Relaxed structures from a DFT study of a Ga vacancy near the interface of pseudomorphic Al0.25Ga0.75N on GaN(0001)

They can include metastable forms and reference structures, such as a clean host or a free molecule. Learned potentials proposed many of the starting structures, and made any amorphous part.

A periodic cell (Al20Ga139N160, charge +2, net moment 1 μB), relaxed in HSE06:
319
Lattice="12.7344 0 0 0 11.0283 0 0 0 25.7721" pbc="T T T"
N 3.15 1.873 0.589
N 4.713 4.592 0.601
N 9.523 1.848 0.668
N 12.702 1.85 0.732
N 6.338 1.851 0.698
N 1.553 4.608 0.701
N 7.92 4.607 0.698
N 11.107 4.608 0.727
N 3.158 7.373 0.712
N 6.338 7.365 0.652
N 9.523 7.367 0.709
N 12.705 7.369 0.679
N 1.571 10.122 0.722
N 4.746 10.131 0.706
N 7.936 10.121 0.707
N 11.117 10.119 0.714
Ga 1.576 0.941 1.337
Ga 4.735 0.948 1.324
Ga 7.936 0.932 1.345
Ga 3.15 3.689 1.323
Ga 6.318 3.698 1.318
Ga 9.51 3.682 1.349
Ga 4.752 6.435 1.309
Ga 7.926 6.449 1.336
Ga 1.56 6.457 1.346
Ga 6.344 9.195 1.341
Ga 11.102 0.928 1.359
Ga 12.695 3.691 1.369
Ga 11.116 6.452 1.355
Ga 3.163 9.202 1.368
Ga 9.524 9.199 1.359
Ga 12.706 9.198 1.36
N 1.578 0.934 3.282
N 4.745 0.935 3.272
N 7.935 0.931 3.29
N 11.118 0.929 3.302
N 3.161 3.684 3.269
N 6.334 3.691 3.269
N 9.524 3.683 3.295
N 12.712 3.687 3.305
N 1.57 6.444 3.291
N 4.756 6.435 3.265
N 7.935 6.445 3.285
N 11.123 6.446 3.3
N 3.165 9.2 3.303
N 6.344 9.199 3.287
N 9.529 9.201 3.302
N 12.715 9.201 3.302
Ga 9.526 1.848 3.944
Ga 12.715 1.846 3.938
Ga 3.163 1.852 3.937
Ga 6.341 1.853 3.923
Ga 1.573 4.606 3.935
Ga 4.751 4.605 3.928
Ga 7.93 4.605 3.926
Ga 11.116 4.606 3.94
Ga 3.168 7.357 3.93
Ga 6.343 7.359 3.928
Ga 9.527 7.361 3.938
Ga 12.715 7.362 3.945
Ga 1.574 10.123 3.939
Ga 4.758 10.125 3.932
Ga 7.936 10.119 3.936
Ga 11.121 10.118 3.945
N 3.17 1.847 5.885
N 6.351 1.847 5.876
N 9.537 1.844 5.891
N 12.723 1.844 5.888
N 1.581 4.601 5.885
N 4.759 4.601 5.879
N 7.941 4.601 5.88
N 11.129 4.601 5.89
N 3.173 7.359 5.882
N 6.351 7.359 5.88
N 9.536 7.359 5.888
N 12.723 7.359 5.893
N 1.58 10.119 5.889
N 4.763 10.121 5.883
N 7.944 10.117 5.886
N 11.13 10.116 5.893
Ga 1.58 0.927 6.53
Ga 4.763 0.928 6.526
Ga 7.942 0.927 6.524
Ga 11.131 0.926 6.529
Ga 3.171 3.684 6.528
Ga 6.352 3.683 6.524
Ga 9.535 3.684 6.524
Ga 12.722 3.683 6.528
Ga 1.582 6.439 6.526
Ga 4.763 6.439 6.524
Ga 7.944 6.439 6.521
Ga 11.129 6.44 6.527
Ga 3.173 9.198 6.525
Ga 6.353 9.197 6.523
Ga 9.537 9.197 6.528
Ga 12.724 9.198 6.53
N 1.588 0.924 8.485
N 4.769 0.924 8.481
N 7.952 0.924 8.479
N 11.14 0.924 8.484
N 3.179 3.679 8.483
N 6.36 3.68 8.482
N 9.546 3.681 8.478
N 12.731 3.679 8.486
N 1.588 6.435 8.481
N 4.77 6.435 8.478
N 7.954 6.437 8.476
N 11.138 6.437 8.48
N 3.179 9.195 8.483
N 6.36 9.195 8.478
N 9.546 9.194 8.483
N 12.732 9.195 8.484
Ga 3.18 1.842 9.119
Ga 6.362 1.84 9.117
Ga 9.546 1.843 9.111
Ga 12.732 1.84 9.121
Ga 1.59 4.599 9.12
Ga 4.769 4.599 9.118
Ga 7.956 4.6 9.112
Ga 11.137 4.6 9.115
Ga 3.18 7.354 9.113
Ga 6.363 7.355 9.109
Ga 9.547 7.354 9.114
Ga 12.731 7.355 9.113
Ga 1.587 10.115 9.121
Ga 4.772 10.115 9.117
Ga 7.954 10.113 9.112
Ga 11.14 10.113 9.116
N 0.007 1.835 11.084
N 3.187 1.839 11.081
N 6.368 1.834 11.08
N 9.556 1.84 11.068
N 1.601 4.596 11.082
N 4.774 4.596 11.081
N 7.967 4.597 11.071
N 11.145 4.598 11.075
N 9.557 7.349 11.074
N 0.004 7.352 11.07
N 3.186 7.351 11.073
N 6.371 7.353 11.066
N 1.593 10.115 11.085
N 4.78 10.114 11.081
N 7.962 10.111 11.071
N 11.149 10.111 11.076
Ga 1.6 0.923 11.722
Ga 4.775 0.922 11.717
Ga 7.968 0.919 11.7
Ga 11.145 0.919 11.706
Ga 0.003 3.678 11.696
Ga 3.188 3.672 11.718
Ga 6.375 3.679 11.689
Ga 9.557 3.675 11.705
Ga 1.594 6.436 11.706
Ga 4.781 6.438 11.703
Ga 7.963 6.435 11.703
Ga 11.15 6.434 11.71
Ga 0.002 9.185 11.708
Ga 3.187 9.188 11.695
Ga 6.374 9.188 11.7
Ga 9.556 9.189 11.694
N 6.385 3.677 13.643
N 9.564 9.187 13.648
N 1.637 0.937 13.707
N 4.751 0.936 13.7
N 8.006 0.933 13.667
N 11.126 0.931 13.675
N 3.195 3.634 13.7
N 9.568 3.64 13.673
N 0.011 3.676 13.652
N 1.572 6.448 13.674
N 7.944 6.449 13.668
N 11.187 6.447 13.679
N 4.816 6.454 13.67
N 0.009 9.147 13.678
N 3.193 9.182 13.651
N 6.382 9.153 13.667
Ga 0.001 1.845 14.278
Al 3.197 1.838 14.303
Ga 6.393 1.843 14.262
Al 9.565 1.837 14.263
Ga 1.595 4.598 14.276
Ga 4.801 4.601 14.266
Ga 7.978 4.596 14.275
Ga 11.158 4.593 14.29
Al 0.014 7.345 14.278
Ga 3.192 7.345 14.286
Al 6.384 7.35 14.261
Ga 9.565 7.35 14.281
Ga 1.602 10.093 14.274
Ga 4.788 10.092 14.266
Ga 7.976 10.105 14.274
Ga 11.153 10.103 14.281
N 9.573 1.837 16.165
N 6.404 1.873 16.227
N 1.573 4.581 16.245
N 4.842 4.589 16.228
N 7.958 4.575 16.236
N 0.025 7.337 16.188
N 6.394 7.348 16.16
N 9.574 7.381 16.245
N 1.633 10.07 16.246
N 4.765 10.065 16.235
N 8.011 10.088 16.239
N 11.134 10.084 16.25
N 3.203 1.836 16.28
N 0.003 1.88 16.253
N 11.203 4.571 16.26
N 3.192 7.374 16.255
Ga 1.554 0.883 16.786
Ga 4.856 0.879 16.772
Ga 8 0.916 16.829
Ga 11.141 0.913 16.837
Ga 3.215 3.749 16.797
Al 6.399 3.68 16.826
Ga 9.574 3.667 16.84
Ga 4.811 6.447 16.842
Ga 7.976 6.431 16.838
Ga 11.166 6.43 16.85
Ga 0.008 9.16 16.848
Al 3.2 9.173 16.836
Ga 6.4 9.166 16.831
Al 9.569 9.181 16.835
Al 0.027 3.681 16.863
Ga 1.602 6.424 16.875
N 6.404 3.669 18.71
N 3.199 9.184 18.739
N 9.572 9.182 18.734
N 1.629 0.925 18.806
N 4.791 0.917 18.784
N 8.019 0.933 18.793
N 11.133 0.924 18.804
Al 3.217 1.838 18.815
N 9.59 3.636 18.802
N 0.063 3.677 18.786
N 3.238 3.654 18.793
N 7.951 6.447 18.799
N 11.203 6.445 18.815
N 4.831 6.463 18.787
N 0.029 9.129 18.821
N 6.391 9.155 18.795
N 1.595 6.391 18.869
Ga 0.001 1.842 19.394
Al 9.573 1.839 19.389
Ga 6.408 1.86 19.367
Ga 7.981 4.589 19.402
Ga 11.178 4.59 19.412
Al 0.032 7.319 19.424
Ga 3.216 7.343 19.414
Al 6.391 7.349 19.396
Ga 9.571 7.351 19.404
Ga 1.618 10.088 19.392
Ga 4.793 10.086 19.376
Ga 7.99 10.103 19.393
Ga 11.154 10.087 19.399
Ga 1.676 4.528 19.491
Ga 4.847 4.606 19.462
N 9.568 1.849 21.284
N 6.396 1.891 21.332
N 4.965 4.669 21.319
N 0.054 7.3 21.32
N 6.401 7.393 21.282
N 4.745 10.115 21.348
N 12.705 1.871 21.36
N 7.987 4.573 21.359
N 11.223 4.574 21.373
N 3.2 7.412 21.372
N 9.576 7.386 21.365
N 1.641 10.118 21.363
N 8.011 10.109 21.359
N 11.129 10.072 21.365
N 1.704 4.428 21.627
Al 6.371 3.726 21.937
Ga 4.813 6.423 21.93
Ga 8.018 0.932 21.965
Ga 11.088 0.896 21.977
Al 12.703 3.641 22.041
Ga 9.574 3.679 21.975
Ga 1.661 6.433 22.04
Ga 7.961 6.433 21.953
Ga 11.161 6.43 21.986
Ga 12.726 9.132 21.979
Al 3.195 9.198 21.985
Ga 6.415 9.165 21.968
Al 9.557 9.179 21.97
Ga 1.329 0.812 22.084
Ga 5.073 0.796 22.059
N 2.583 3.472 22.268
N 2.93 3.662 23.64
N 6.333 3.684 23.836
N 1.57 0.929 23.938
N 11.077 0.942 23.925
N 4.701 0.975 23.891
N 7.964 0.954 23.915
N 9.515 3.643 23.927
N 12.657 3.676 23.905
N 4.783 6.489 23.898
N 7.902 6.467 23.912
N 11.155 6.463 23.936
N 3.164 9.212 23.866
N 6.344 9.179 23.917
N 9.53 9.201 23.86
N 12.714 9.163 23.926
N 1.53 6.496 23.964
Ga 4.742 4.63 24.393
Al 3.119 1.859 24.47
Ga 6.363 1.886 24.545
Ga 7.921 4.612 24.524
Ga 3.174 7.375 24.548
Al 6.349 7.366 24.53
Ga 9.523 7.368 24.535
Ga 7.948 10.12 24.538
Ga 11.11 10.111 24.546
Al 9.52 1.852 24.551
Ga 12.666 1.861 24.585
Ga 11.082 4.612 24.562
Ga 1.468 4.653 24.551
Al 12.696 7.374 24.564
Ga 1.574 10.082 24.569
Ga 4.745 10.104 24.552

A periodic cell (Al20Ga139N160, charge +1), relaxed in HSE06:
319
Lattice="12.7344 0 0 0 11.0283 0 0 0 25.7721" pbc="T T T"
N 3.183 1.829 0.681
N 6.367 1.84 0.721
N 9.55 1.839 0.671
N 12.732 1.84 0.721
N 1.583 4.598 0.72
N 4.782 4.598 0.719
N 7.957 4.595 0.716
N 11.142 4.595 0.716
N 3.183 7.356 0.72
N 6.367 7.353 0.67
N 9.55 7.355 0.712
N 12.732 7.353 0.67
N 1.592 10.107 0.716
N 4.774 10.107 0.716
N 7.96 10.109 0.714
N 11.139 10.109 0.714
Ga 7.966 0.92 1.348
Ga 11.133 0.92 1.348
Ga 3.183 3.672 1.343
Ga 9.55 3.669 1.348
Ga 7.955 6.437 1.346
Ga 11.145 6.437 1.346
Ga 6.369 9.185 1.347
Ga 12.73 9.185 1.347
Ga 1.589 0.917 1.354
Ga 4.776 0.917 1.354
Ga 6.372 3.675 1.364
Ga 12.727 3.675 1.364
Ga 1.583 6.443 1.351
Ga 4.782 6.443 1.351
Ga 3.183 9.193 1.363
Ga 9.55 9.19 1.357
N 1.592 0.92 3.301
N 4.773 0.92 3.301
N 7.96 0.92 3.299
N 11.139 0.92 3.299
N 3.183 3.675 3.293
N 6.366 3.676 3.307
N 9.55 3.674 3.298
N 12.733 3.676 3.307
N 1.589 6.435 3.299
N 4.776 6.435 3.299
N 7.956 6.435 3.297
N 11.143 6.435 3.297
N -0.001 9.189 3.298
N 3.182 9.191 3.307
N 6.366 9.189 3.298
N 9.55 9.191 3.304
Ga 3.183 1.839 3.943
Ga 6.368 1.837 3.942
Ga 9.55 1.839 3.944
Ga 12.732 1.837 3.942
Ga 1.592 4.596 3.939
Ga 4.773 4.596 3.939
Ga 7.96 4.597 3.94
Ga 11.14 4.597 3.94
Ga 3.183 7.352 3.941
Ga 6.367 7.353 3.943
Ga 9.55 7.352 3.939
Ga 12.732 7.353 3.943
Ga 1.589 10.109 3.942
Ga 4.776 10.109 3.942
Ga 7.958 10.11 3.94
Ga 11.142 10.11 3.94
N -0.001 1.838 5.892
N 3.183 1.839 5.893
N 6.366 1.838 5.892
N 9.55 1.839 5.894
N 1.591 4.596 5.891
N 4.774 4.596 5.891
N 7.958 4.596 5.892
N 11.141 4.596 5.892
N -0.001 7.353 5.893
N 3.183 7.352 5.892
N 6.366 7.353 5.893
N 9.55 7.352 5.891
N 1.591 10.11 5.893
N 4.775 10.11 5.893
N 7.958 10.11 5.891
N 11.142 10.11 5.891
Ga 1.591 0.92 6.53
Ga 4.775 0.92 6.53
Ga 7.958 0.919 6.53
Ga 11.142 0.919 6.53
Ga -0.001 3.677 6.53
Ga 3.183 3.677 6.53
Ga 6.366 3.677 6.53
Ga 9.55 3.677 6.53
Ga 1.591 6.433 6.53
Ga 4.774 6.433 6.53
Ga 7.959 6.434 6.53
Ga 11.141 6.434 6.53
Ga 3.183 9.191 6.531
Ga 6.367 9.191 6.53
Ga 9.55 9.191 6.529
Ga 12.733 9.191 6.53
N 1.591 0.92 8.483
N 4.774 0.92 8.483
N 7.957 0.919 8.483
N 11.142 0.919 8.483
N -0.001 3.677 8.485
N 3.182 3.677 8.483
N 6.366 3.677 8.485
N 9.55 3.677 8.483
N 1.591 6.433 8.483
N 4.774 6.433 8.483
N 7.958 6.434 8.483
N 11.141 6.434 8.483
N -0.001 9.191 8.483
N 3.182 9.191 8.486
N 6.366 9.191 8.483
N 9.55 9.191 8.484
Ga -0.001 1.837 9.119
Ga 3.183 1.839 9.117
Ga 6.366 1.837 9.119
Ga 9.55 1.839 9.116
Ga 1.592 4.596 9.119
Ga 4.773 4.596 9.119
Ga 7.959 4.596 9.119
Ga 11.14 4.596 9.119
Ga -0.001 7.353 9.116
Ga 3.183 7.351 9.119
Ga 6.366 7.353 9.116
Ga 9.55 7.352 9.118
Ga 1.589 10.111 9.118
Ga 4.776 10.111 9.118
Ga 7.957 10.11 9.118
Ga 11.142 10.11 9.118
N -0.001 1.836 11.076
N 3.183 1.839 11.071
N 6.366 1.836 11.076
N 9.55 1.839 11.069
N 1.593 4.597 11.076
N 4.772 4.597 11.076
N 7.96 4.597 11.075
N 11.139 4.597 11.075
N 3.183 7.35 11.076
N -0.001 7.353 11.07
N 6.366 7.353 11.07
N 9.55 7.35 11.075
N 1.588 10.112 11.075
N 4.777 10.112 11.075
N 7.956 10.111 11.075
N 11.143 10.111 11.075
Ga 1.593 0.921 11.709
Ga 4.772 0.921 11.709
Ga 7.961 0.92 11.708
Ga 11.139 0.92 11.708
Ga 3.183 3.675 11.71
Ga 6.366 3.677 11.698
Ga 9.55 3.674 11.709
Ga 12.733 3.677 11.698
Ga 1.588 6.435 11.709
Ga 4.777 6.435 11.709
Ga 7.957 6.435 11.709
Ga 11.143 6.435 11.709
Ga 3.183 9.191 11.696
Ga 6.367 9.189 11.709
Ga 9.55 9.191 11.698
Ga 12.733 9.189 11.709
N 6.366 3.678 13.649
N 12.733 3.678 13.649
N 3.182 9.191 13.646
N 9.55 9.191 13.648
N 1.621 0.937 13.673
N 4.744 0.937 13.673
N 7.989 0.936 13.67
N 11.11 0.936 13.67
N 3.182 3.642 13.675
N 9.55 3.641 13.671
N 1.56 6.451 13.673
N 4.805 6.452 13.673
N 7.929 6.451 13.671
N 11.171 6.452 13.671
N 6.367 9.156 13.671
N 12.732 9.156 13.671
Al 3.183 1.838 14.269
Ga 6.369 1.84 14.278
Al 9.55 1.838 14.269
Ga 12.731 1.84 14.278
Ga 1.588 4.596 14.281
Ga 4.777 4.596 14.281
Ga 7.958 4.596 14.281
Ga 11.141 4.596 14.281
Ga 3.183 7.356 14.278
Al 6.368 7.354 14.268
Ga 9.55 7.355 14.283
Al 12.731 7.354 14.268
Ga 1.591 10.107 14.279
Ga 4.774 10.107 14.279
Ga 7.96 10.109 14.283
Ga 11.139 10.109 14.283
N 3.183 1.839 16.172
N 9.55 1.838 16.167
N 6.37 1.872 16.237
N 12.729 1.872 16.237
N 1.56 4.579 16.247
N 4.805 4.58 16.247
N 7.93 4.579 16.241
N 11.17 4.58 16.241
N 3.183 7.392 16.239
N 6.369 7.354 16.166
N 9.55 7.387 16.244
N 12.73 7.354 16.166
N 1.62 10.09 16.24
N 4.745 10.09 16.24
N 7.989 10.092 16.243
N 11.11 10.092 16.243
Ga 1.589 0.919 16.826
Ga 4.776 0.919 16.826
Ga 7.967 0.922 16.839
Ga 11.132 0.922 16.839
Ga 3.182 3.671 16.826
Al 6.372 3.674 16.827
Ga 9.55 3.668 16.838
Al 12.727 3.674 16.827
Ga 1.583 6.446 16.829
Ga 4.782 6.446 16.829
Ga 7.952 6.438 16.84
Ga 11.147 6.438 16.84
Al 3.182 9.194 16.835
Ga 6.368 9.183 16.838
Al 9.55 9.19 16.837
Ga 12.731 9.183 16.838
N 6.371 3.672 18.722
N 12.728 3.672 18.722
N 3.182 9.197 18.734
N 9.55 9.189 18.734
N 1.614 0.937 18.787
N 4.75 0.937 18.788
N 7.991 0.937 18.802
N 11.108 0.937 18.802
N 3.182 3.643 18.819
N 9.55 3.637 18.8
N 1.56 6.461 18.791
N 4.805 6.461 18.791
N 7.925 6.45 18.803
N 11.175 6.451 18.803
N 6.367 9.154 18.802
N 12.732 9.154 18.801
Al 3.183 1.831 19.337
Ga 6.37 1.845 19.395
Al 9.55 1.838 19.399
Ga 12.729 1.845 19.395
Ga 1.58 4.596 19.352
Ga 4.785 4.596 19.352
Ga 7.954 4.591 19.396
Ga 11.145 4.591 19.396
Ga 3.183 7.366 19.393
Al 6.368 7.354 19.397
Ga 9.55 7.359 19.402
Al 12.731 7.354 19.397
Ga 1.593 10.107 19.397
Ga 4.772 10.107 19.397
Ga 7.967 10.105 19.4
Ga 11.133 10.105 19.4
N 3.183 1.604 21.221
N 9.55 1.838 21.295
N 1.337 4.705 21.286
N 5.029 4.705 21.286
N 6.374 7.361 21.293
N 12.726 7.361 21.293
N 6.375 1.871 21.365
N 12.724 1.871 21.365
N 7.94 4.579 21.362
N 11.16 4.579 21.361
N 3.183 7.404 21.363
N 9.55 7.389 21.365
N 1.615 10.089 21.364
N 4.75 10.089 21.364
N 7.995 10.091 21.363
N 11.104 10.09 21.363
Ga 1.548 0.908 21.996
Ga 4.817 0.908 21.996
Ga 7.978 0.914 21.972
Ga 11.121 0.914 21.972
Al 6.429 3.644 21.996
Al 12.671 3.644 21.996
Ga 9.55 3.662 21.972
Ga 7.955 6.438 21.97
Ga 11.144 6.439 21.97
Ga 1.587 6.498 21.991
Ga 4.778 6.499 21.991
Al 3.183 9.208 21.972
Ga 6.379 9.187 21.971
Al 9.55 9.187 21.971
Ga 12.72 9.187 21.971
N 1.618 0.934 23.935
N 4.748 0.934 23.935
N 7.993 0.939 23.928
N 11.107 0.939 23.928
N 9.55 3.634 23.928
N 6.374 3.67 23.872
N 12.726 3.67 23.872
N 1.556 6.465 23.932
N 4.81 6.466 23.932
N 7.924 6.452 23.927
N 11.176 6.452 23.927
N 3.183 9.193 23.866
N 6.37 9.152 23.927
N 9.55 9.19 23.864
N 12.729 9.152 23.927
N 3.183 3.642 24.168
Al 9.55 1.837 24.548
Ga 1.539 4.622 24.545
Ga 4.826 4.622 24.544
Ga 7.965 4.597 24.543
Ga 11.135 4.597 24.543
Al 6.377 7.36 24.549
Ga 9.55 7.36 24.535
Al 12.723 7.36 24.548
Ga 1.59 10.095 24.542
Ga 4.776 10.095 24.542
Ga 7.967 10.107 24.538
Ga 11.133 10.107 24.538
Al 3.183 1.777 24.566
Ga 6.374 1.839 24.552
Ga 12.726 1.839 24.552
Ga 3.183 7.365 24.55

A periodic cell (Al20Ga139N160, net moment 3 μB), relaxed in HSE06:
319
Lattice="12.7344 0 0 0 11.0283 0 0 0 25.7721" pbc="T T T"
N 3.183 1.827 0.672
N 6.368 1.839 0.721
N 9.55 1.837 0.673
N 12.732 1.839 0.721
N 1.582 4.598 0.711
N 4.784 4.598 0.71
N 7.958 4.594 0.717
N 11.141 4.594 0.717
N 3.183 7.355 0.718
N 6.369 7.353 0.671
N 9.55 7.354 0.714
N 12.731 7.353 0.671
N 1.591 10.105 0.717
N 4.774 10.105 0.717
N 7.961 10.108 0.717
N 11.139 10.108 0.717
Ga 1.594 0.918 1.341
Ga 4.771 0.919 1.341
Ga 7.964 0.92 1.342
Ga 11.135 0.92 1.342
Ga 3.183 3.67 1.319
Ga 9.55 3.67 1.342
Ga 1.584 6.436 1.338
Ga 4.781 6.436 1.338
Ga 7.954 6.436 1.34
Ga 11.146 6.436 1.339
Ga 6.368 9.184 1.341
Ga 12.732 9.184 1.341
Ga 6.367 3.677 1.352
Ga 12.732 3.677 1.352
Ga 3.183 9.19 1.354
Ga 9.55 9.189 1.353
N 1.592 0.919 3.297
N 4.773 0.919 3.297
N 7.96 0.919 3.298
N 11.139 0.919 3.298
N 3.183 3.674 3.285
N 6.366 3.676 3.304
N 9.55 3.674 3.298
N 12.733 3.676 3.304
N 1.589 6.435 3.295
N 4.776 6.435 3.295
N 7.956 6.434 3.296
N 11.143 6.434 3.296
N 3.183 9.191 3.305
N 6.367 9.188 3.297
N 9.55 9.19 3.304
N 12.733 9.188 3.297
Ga -0.001 1.837 3.933
Ga 3.183 1.84 3.932
Ga 6.366 1.837 3.933
Ga 9.55 1.838 3.938
Ga 1.594 4.595 3.928
Ga 4.772 4.595 3.928
Ga 7.959 4.596 3.933
Ga 11.141 4.596 3.933
Ga -0.001 7.352 3.936
Ga 3.183 7.351 3.932
Ga 6.366 7.352 3.936
Ga 9.55 7.351 3.934
Ga 1.59 10.109 3.934
Ga 4.776 10.109 3.934
Ga 7.957 10.109 3.934
Ga 11.142 10.109 3.934
N -0.001 1.838 5.889
N 3.183 1.839 5.888
N 6.366 1.838 5.889
N 9.55 1.838 5.892
N 1.592 4.595 5.886
N 4.774 4.595 5.886
N 7.958 4.596 5.889
N 11.141 4.596 5.889
N -0.001 7.352 5.891
N 3.183 7.352 5.888
N 6.366 7.352 5.891
N 9.55 7.352 5.889
N 1.591 10.11 5.889
N 4.775 10.11 5.89
N 7.958 10.11 5.89
N 11.142 10.11 5.89
Ga 1.591 0.92 6.524
Ga 4.774 0.92 6.524
Ga 7.957 0.919 6.526
Ga 11.142 0.919 6.525
Ga 0 3.677 6.524
Ga 3.183 3.677 6.523
Ga 6.365 3.677 6.524
Ga 9.55 3.677 6.525
Ga 1.591 6.433 6.524
Ga 4.774 6.433 6.524
Ga 7.958 6.433 6.525
Ga 11.141 6.433 6.525
Ga -0.001 9.191 6.525
Ga 3.183 9.19 6.525
Ga 6.366 9.191 6.525
Ga 9.55 9.19 6.526
N 1.591 0.92 8.479
N 4.774 0.92 8.479
N 7.957 0.92 8.48
N 11.142 0.919 8.48
N -0.001 3.677 8.482
N 3.183 3.677 8.479
N 6.366 3.677 8.482
N 9.55 3.677 8.48
N 1.591 6.434 8.479
N 4.774 6.434 8.479
N 7.958 6.434 8.48
N 11.141 6.434 8.48
N -0.001 9.191 8.48
N 3.182 9.191 8.482
N 6.366 9.191 8.48
N 9.55 9.191 8.483
Ga -0.001 1.838 9.116
Ga 3.183 1.839 9.113
Ga 6.366 1.838 9.116
Ga 9.55 1.839 9.114
Ga 1.592 4.596 9.116
Ga 4.773 4.597 9.116
Ga 7.959 4.597 9.116
Ga 11.141 4.597 9.116
Ga -0.001 7.353 9.114
Ga 3.183 7.351 9.116
Ga 6.366 7.353 9.114
Ga 9.55 7.352 9.117
Ga 1.59 10.111 9.116
Ga 4.776 10.111 9.116
Ga 7.957 10.111 9.117
Ga 11.143 10.111 9.117
N -0.001 1.837 11.073
N 3.183 1.84 11.067
N 6.366 1.837 11.073
N 9.55 1.839 11.068
N 1.593 4.598 11.073
N 4.772 4.598 11.073
N 7.96 4.598 11.073
N 11.139 4.598 11.073
N -0.001 7.354 11.068
N 3.183 7.351 11.072
N 6.367 7.354 11.068
N 9.55 7.351 11.073
N 1.588 10.112 11.072
N 4.777 10.112 11.072
N 7.956 10.112 11.073
N 11.144 10.112 11.073
Ga 1.593 0.922 11.71
Ga 4.772 0.921 11.71
Ga 7.96 0.921 11.711
Ga 11.139 0.921 11.711
Ga 3.183 3.675 11.71
Ga 6.366 3.678 11.699
Ga 9.55 3.675 11.711
Ga 12.733 3.678 11.699
Ga 1.589 6.436 11.71
Ga 4.776 6.436 11.71
Ga 7.956 6.436 11.711
Ga 11.143 6.436 11.711
Ga -0.001 9.189 11.711
Ga 3.183 9.192 11.698
Ga 6.366 9.189 11.711
Ga 9.55 9.191 11.7
N 6.366 3.678 13.647
N 12.733 3.678 13.646
N 3.182 9.193 13.645
N 9.55 9.191 13.649
N 1.621 0.938 13.67
N 4.744 0.938 13.67
N 7.989 0.938 13.671
N 11.111 0.937 13.671
N 3.182 3.643 13.67
N 9.55 3.643 13.671
N 1.56 6.453 13.67
N 4.805 6.453 13.671
N 7.928 6.452 13.671
N 11.171 6.452 13.671
N 6.366 9.158 13.671
N 12.733 9.158 13.671
Al 3.183 1.84 14.272
Ga 6.367 1.841 14.285
Al 9.55 1.84 14.274
Ga 12.732 1.841 14.285
Ga 1.588 4.597 14.285
Ga 4.777 4.597 14.285
Ga 7.957 4.596 14.287
Ga 11.142 4.596 14.287
Ga 3.183 7.357 14.285
Al 6.367 7.355 14.273
Ga 9.55 7.355 14.289
Al 12.732 7.354 14.273
Ga 1.592 10.11 14.287
Ga 4.773 10.11 14.287
Ga 7.96 10.11 14.289
Ga 11.14 10.11 14.289
N 3.183 1.841 16.167
N 9.55 1.84 16.169
N 6.368 1.874 16.239
N 12.731 1.874 16.239
N 1.56 4.581 16.242
N 4.805 4.581 16.242
N 7.929 4.58 16.243
N 11.171 4.58 16.243
N 3.183 7.393 16.24
N 6.368 7.355 16.168
N 9.55 7.388 16.246
N 12.732 7.355 16.168
N 1.621 10.094 16.242
N 4.745 10.094 16.242
N 7.989 10.093 16.245
N 11.111 10.093 16.245
Ga 1.595 0.925 16.842
Ga 4.77 0.925 16.842
Ga 7.966 0.925 16.848
Ga 11.134 0.925 16.848
Ga 3.182 3.672 16.838
Al 6.368 3.677 16.838
Ga 9.55 3.669 16.848
Al 12.731 3.677 16.839
Ga 1.584 6.443 16.843
Ga 4.781 6.444 16.842
Ga 7.95 6.439 16.849
Ga 11.149 6.439 16.849
Ga -0.001 9.184 16.849
Al 3.182 9.195 16.844
Ga 6.366 9.184 16.849
Al 9.55 9.191 16.845
N 6.367 3.674 18.728
N 12.732 3.674 18.728
N 3.182 9.2 18.738
N 9.549 9.189 18.738
N 1.619 0.944 18.797
N 4.745 0.944 18.797
N 7.991 0.938 18.805
N 11.108 0.938 18.805
N 3.182 3.647 18.802
N 9.55 3.639 18.805
N 1.561 6.46 18.796
N 4.803 6.46 18.796
N 7.923 6.452 18.808
N 11.175 6.452 18.808
N 0 9.156 18.806
N 6.365 9.156 18.806
Ga 6.367 1.848 19.407
Al 9.55 1.839 19.408
Ga 12.733 1.848 19.407
Al 3.182 1.851 19.389
Ga 1.591 4.592 19.393
Ga 4.774 4.592 19.391
Ga 7.949 4.59 19.41
Ga 11.151 4.59 19.41
Al 0.002 7.354 19.409
Ga 3.182 7.367 19.405
Al 6.363 7.354 19.409
Ga 9.55 7.359 19.411
Ga 1.597 10.115 19.413
Ga 4.768 10.115 19.412
Ga 7.965 10.106 19.409
Ga 11.134 10.105 19.409
N 3.183 1.669 21.252
N 9.55 1.836 21.3
N 1.379 4.682 21.306
N 4.99 4.683 21.305
N 6.371 7.363 21.3
N 12.728 7.362 21.3
N 6.378 1.87 21.369
N 12.722 1.87 21.369
N 7.937 4.574 21.369
N 11.163 4.573 21.37
N 3.182 7.407 21.367
N 9.55 7.386 21.37
N 1.614 10.093 21.372
N 4.751 10.094 21.372
N 7.995 10.09 21.368
N 11.104 10.089 21.369
Ga 1.577 0.933 21.991
Ga 4.788 0.934 21.992
Ga 7.973 0.917 21.975
Ga 11.127 0.917 21.974
Al 6.396 3.651 21.992
Ga 9.55 3.662 21.976
Al 12.705 3.652 21.992
Ga 7.949 6.435 21.971
Ga 11.151 6.435 21.971
Ga 1.595 6.468 21.986
Ga 4.77 6.47 21.986
Al 3.182 9.208 21.974
Ga 6.372 9.187 21.974
Al 9.55 9.185 21.974
Ga 12.727 9.186 21.974
N 1.616 0.932 23.939
N 4.749 0.932 23.939
N 7.994 0.937 23.933
N 11.106 0.937 23.933
N 9.55 3.634 23.933
N 6.376 3.67 23.875
N 12.723 3.67 23.875
N 1.555 6.464 23.933
N 4.81 6.465 23.933
N 7.924 6.451 23.93
N 11.175 6.451 23.93
N 3.183 9.192 23.87
N 6.37 9.151 23.932
N 9.55 9.189 23.869
N 12.729 9.151 23.932
N 3.182 3.637 24.104
Al 3.183 1.809 24.536
Ga 6.369 1.84 24.544
Al 9.55 1.836 24.546
Ga 12.731 1.84 24.544
Ga 1.569 4.604 24.513
Ga 4.795 4.604 24.513
Ga 7.959 4.593 24.538
Ga 11.141 4.593 24.538
Ga 3.183 7.361 24.541
Al 6.371 7.355 24.544
Ga 9.55 7.356 24.532
Al 12.728 7.355 24.544
Ga 1.591 10.1 24.537
Ga 4.774 10.1 24.537
Ga 7.965 10.106 24.536
Ga 11.135 10.106 24.536
